crystal	symmetry	functional	calculated band gap [eV]
Ga₂Ti₄VTa	I4/mmm, No. 139	PBEsol+DMFT	0.0